{"compound": "monoclinic CoCrRhSe₄", "space_group": "Cm, #8", "system": "with the lattice vectors of CoTiRhSe₄", "method": "PBEsol", "magnetization M [Bohr magnetons per atom]": 0.40}
{"compound": "rhombohedral MgPb₂Sn₂Se₅", "space_group": "R3m, #160", "method": "PBEsol", "electronic DOS in a window of about ±0.2 eV centered on the Fermi energy [states/eV per atom]": 0.022}
{"compound": "monoclinic Pd₇Li₃", "space_group": "C2/m, #12", "system": "with the lattice vectors of Ni₇Li₃", "method": "PBEsol", "remark": "doubtful: a control may not isolate what it is meant to, or may not be quite as described", "electronic DOS in a window of about ±0.2 eV centered on the Fermi energy [states/eV per atom]": 0.627}
{"compound": "rhombohedral ScMn₃S₄", "space_group": "R3̄m, #166", "method": "PBEsol", "lattice parameter along the a axis [angstrom]": 7.159, "c [angstrom]": 8.817, "density [g/cm3]": 4.303, "average distance from each atom to its closest neighbor [angstrom]": 2.536}